Simulation summary

crystal	system	theory	remark	result
a-Ga-Zn-O (cation ratio Ga:Zn = 1:5)	Zn atom (bonded to 4 O; 2.39 Å from the defect) at an O vacancy holding one H (charge +1; as H on metal; the missing O was bonded to 1 Ga and 3 Zn; nearest metals Ga at 1.7 Å, Zn at 2.0 Å, Zn at 2.3 Å, Zn at 2.4 Å and Zn at 3.4 Å)	r2SCAN	such values missed their lab check; a learned potential made the glass	nuclear quadrupole coupling constant C_Q of ⁶⁷Zn 30.3 MHz; asymmetry ηQ of the quadrupole coupling tensor 0.64
amorphous In-Zn oxide (In:Zn = 1:5)	Zn atom (bonded to 4 O; 2.58 Å from the defect) at interstitial H (charge +1; as a hydroxyl; nearest metals Zn at 2.4 Å, Zn at 2.4 Å, Zn at 2.5 Å, Zn at 2.6 Å and Zn at 2.7 Å)	HSE06 on r2SCAN geometries	such values missed their lab check; a learned potential made the glass; includes a lasting rearrangement of the glass	nuclear quadrupole coupling constant C_Q of ⁶⁷Zn 19.5 MHz
amorphous In-Ga-Zn-O (In:Ga:Zn = 1:3:6)	Zn atom (bonded to 3 O and 1 H; to 4 O without the defect; 1.69 Å from the defect) at an O vacancy holding one H (charge +1; as H on metal; the missing O was bonded to 1 Ga and 3 Zn; nearest metals Zn at 1.8 Å, Zn at 1.8 Å, Zn at 2.7 Å, Zn at 2.9 Å and Ga at 2.9 Å)	r2SCAN	such values missed their lab check; a learned potential made the glass; includes a lasting rearrangement of the glass	nuclear quadrupole coupling constant C_Q of ⁶⁷Zn -20.5 MHz; asymmetry ηQ of the quadrupole coupling tensor 0.75
amorphous In-Zn oxide (In:Zn = 1:2)	Zn atom (bonded to 4 O; 3.67 Å from the defect) at an O vacancy (charge +2; the missing O was bonded to 4 Zn; nearest metals Zn at 2.0 Å, Zn at 2.4 Å, Zn at 2.8 Å, Zn at 2.8 Å and Zn at 3.1 Å)	r2SCAN	such values missed their lab check; a learned potential made the glass; includes a lasting rearrangement of the glass	nuclear quadrupole coupling constant C_Q of ⁶⁷Zn 21.2 MHz; asymmetry ηQ of the quadrupole coupling tensor 0.40
a-In-Zn-O (cation ratio In:Zn = 1:3)	Zn atom (bonded to 4 O; 3.34 Å from the defect) at interstitial H (charge -1; as a hydroxyl; nearest metals Zn at 2.3 Å, Zn at 2.5 Å, Zn at 2.7 Å, In at 2.7 Å and In at 2.7 Å)	LAK on r2SCAN geometries	such values missed their lab check; a learned potential made the glass; it may ionize in a larger cell; metals trap two of the electrons, and in HSE06 such forms are almost never as stable as charge +1	nuclear quadrupole coupling constant C_Q of ⁶⁷Zn -24.4 MHz
amorphous In-Ga-Zn-O (In:Ga:Zn = 2:1:3)	Zn atom (bonded to 4 O; 3.14 Å from the defect) at an O vacancy holding two H (charge 0; as two H on metals; the missing O was bonded to 3 In and 1 Zn; nearest metals In at 2.0 Å, Zn at 2.3 Å, In at 2.5 Å, In at 2.5 Å and Zn at 2.6 Å)	r2SCAN	such values missed their lab check; a learned potential made the glass	nuclear quadrupole coupling constant C_Q of ⁶⁷Zn 41.2 MHz; asymmetry ηQ of the quadrupole coupling tensor 0.10
a-Ga-Zn-O (cation ratio Ga:Zn = 1:2)	Zn atom (bonded to 4 O; 2.87 Å from the defect) at interstitial H (charge +1; as a hydroxyl; nearest metals Ga at 2.2 Å, Ga at 2.4 Å, Zn at 2.5 Å, Zn at 2.7 Å and Zn at 2.9 Å)	HSE06 on r2SCAN geometries	such values missed their lab check; a learned potential made the glass	nuclear quadrupole coupling constant C_Q of ⁶⁷Zn -25.0 MHz
a-Ga-Zn-O (cation ratio Ga:Zn = 1:1)	Zn atom (bonded to 4 O; 3.11 Å from the defect) at an O vacancy (charge +2; the missing O was bonded to 2 Ga and 1 Zn; nearest metals Zn at 1.5 Å, Ga at 2.1 Å, Ga at 2.9 Å, Zn at 3.1 Å and Ga at 3.3 Å)	HSE06 on r2SCAN geometries	such values missed their lab check; a learned potential made the glass; includes a lasting rearrangement of the glass	nuclear quadrupole coupling constant C_Q of ⁶⁷Zn 19.2 MHz
amorphous In-Ga-Zn-O (In:Ga:Zn = 5:1:6)	Zn atom (bonded to 4 O and 1 H; to 5 O without the defect; 1.68 Å from the defect) at an O vacancy with one H 2.5 Å away (charge -1; as H on metal; the missing O was bonded to 2 In and 2 Zn; the metals nearest to the vacant site are In at 1.6 Å, In at 1.9 Å, In at 2.5 Å, Zn at 2.5 Å and Zn at 2.8 Å)	HSE06 on r2SCAN geometries	such values missed their lab check; a learned potential made the glass; it may ionize in a larger cell; metals trap two of the electrons, and in HSE06 such forms are almost never as stable as charge +1; includes a lasting rearrangement of the glass	nuclear quadrupole coupling constant C_Q of ⁶⁷Zn 12.4 MHz